First-principles data

Calculations on Ag2BrCl [P4/mmm] with vdW-DF-cx yield an excess enthalpy over a mechanical mixture of Fm3̄m AgCl and Fm3̄m AgBr of 7.490 meV per atom.